DFT results

Crystal  Symmetry  Method  Result
Sr4GeN4  P2_1/c, no. 14  r²SCAN  single-crystal elastic constant C11 133 GPa; single-crystal elastic constant C12 52.7 GPa; single-crystal elastic constant C13 59.4 GPa; single-crystal elastic constant C22 133 GPa; single-crystal elastic constant C23 26.3 GPa; single-crystal elastic constant C33 112 GPa
Cu5Sr2Si3  Ibam, no. 72  r²SCAN  hyperbolic bandwidth 0.00 eV; mean imaginary dielectric constant ε₂ due to interband transitions at wavelengths of 800 to 2500 nm 44
DyCuPb  P63mc  r²SCAN  shear modulus 51.9 GPa; Young modulus 128 GPa; ν 0.23; ρ_calc 10.8 g/cc; bulk modulus 77.8 GPa; universal anisotropy factor A_U 0.16
Ba4CrSn3O12  Im-3m  r2SCAN+U  5p-projected electron count per Sn site in the occupied bands 0.9; occupied Sn 5p band center relative to the valence band maximum -4.56 eV; 2p-projected electron count per O site in the occupied bands 5.2; occupied O 2p band center relative to the valence band maximum -2.29 eV